Simulation summary

Crystal  Symmetry  Case  Method  Remark  Result
PbMgSn3Se2Te3  Amm2  +1% biaxial strain in the (001) plane, other dimensions held  DFT (PBEsol)  doubtful  energy relative to the unstrained structure 2.129 meV/atom
Sc4TiCd5  P4/mmm, No. 123  +1% (110) biaxial strain  PET-OMat-S (machine-learned potential)  -  energy relative to the unstrained structure 1.920 meV/atom; mean in-plane normal stress in the tension-positive convention 1.402 GPa
α-N  Pa-3, No. 205  under +2.25% shear between [001] and [110]  rev-vdW-DF2  -  energy relative to the unstrained structure 0.086 meV/atom; shear stress σs 0.047 GPa
tetragonal AgGaS2  -  +3% uniaxial deformation along [100], cell otherwise fixed  r2SCAN meta-GGA  -  energy relative to the unstrained structure 5.033 meV/atom; tension-positive uniaxial stress 2.589 GPa
Ga6TeSe2S3  P3m1  +1.5% uniaxial strain along [1-100]  rev-vdW-DF2  -  energy relative to the unstrained structure 1.303 meV/atom; tension-positive uniaxial stress 1.228 GPa
RuCoAg2Al6  P3m1, No. 156  -3.6% (10-10) biaxial strain  SevenNet-l3i5 (machine-learned potential)  -  energy relative to the unstrained structure 28.75 meV/atom; mean in-plane normal stress in the tension-positive convention -8.079 GPa
ScZn3AlO6  R3m, No. 160  -2.25% (11-20) biaxial strain  r2SCAN meta-GGA  -  energy relative to the unstrained structure 9.756 meV/atom; mean in-plane normal stress in the tension-positive convention -5.959 GPa
LaAgW2O8  I-4  +1.5% uniaxial strain along [110]  MACE-MPA-0 (machine-learned potential)  -  energy relative to the unstrained structure 0.277 meV/atom; tension-positive uniaxial stress 0.236 GPa
CuAl2-type FeSn2  -  -0.8% (001) biaxial strain  r²SCAN+rVV10  doubtful  energy relative to the unstrained structure 1.426 meV/atom; mean in-plane normal stress in the tension-positive convention -1.527 GPa
LiO3  Imm2, No. 44  under +1.2% shear between [010] and [100]  PET-MAD-S 1.6 (machine-learned potential)  -  energy relative to the unstrained structure 0.099 meV/atom; shear stress σs 0.295 GPa
3R-InSe  -  +2.4% biaxial (10-10) strain at constant perpendicular cell length  r²SCAN+D3(BJ)  -  energy relative to the unstrained structure 5.811 meV/atom; mean in-plane normal stress in the tension-positive convention 1.249 GPa
PbSnMgTe3  Imm2, No. 44  +3% (100) biaxial strain  DFT (PBEsol)  -  energy relative to the unstrained structure 13.79 meV/atom; mean in-plane normal stress in the tension-positive convention 2.331 GPa
ordered KSn2Se0.5S3.5  P1, No. 1  +3% biaxial (010) strain at constant perpendicular cell length  DFT (PBEsol)  -  energy relative to the unstrained structure 6.108 meV/atom; mean in-plane normal stress in the tension-positive convention 1.180 GPa
ordered CdS0.5Se0.5  P3m1, No. 156  under +1.12% shear between [11-20] and [1-100]  Stillinger-Weber (force field)  -  energy relative to the unstrained structure 0.374 meV/atom; shear stress σs 0.407 GPa
Fe3Sn  P63/mmc, No. 194  +1% biaxial (10-10) strain at constant perpendicular cell length  PET-OMat-S (machine-learned potential)  -  energy relative to the unstrained structure 2.229 meV/atom; mean in-plane normal stress in the tension-positive convention 2.463 GPa
Nb7Sn  I4/mmm, No. 139  +2.4% biaxial (110) strain at constant perpendicular cell length  GFN1-xTB (tight binding)  -  energy relative to the unstrained structure 14.43 meV/atom; mean in-plane normal stress in the tension-positive convention 4.615 GPa